DFT results

We ran GGA-PBEsol on trigonal MoPbF6 (P312, trigonal) and found that its V/N is 17.0 Å^3/atom.